Calculated properties

Q: What does DFT (r2SCAN) give for CuPd<sub>3</sub>O<sub>3</sub> [Pm-3m]?
A: The density is 8.84 g/cm³, the cohesive energy is 3.77 eV/atom and the states at Fermi level is 0.564 per eV per atom.

Q: What does DFT (r2SCAN) give for NaZnNi<sub>2</sub>O<sub>4</sub> [C2/m]?
A: The density is 5.91 g/cm³, the energy above competing phases is 39 meV/atom and the cohesive energy is 4.27 eV/atom.